rev-vdW-DF2 gives ZrNI (R-3m) (-1% biaxial strain in the (0001) plane) a volume per atom of 21.0 Å³/atom.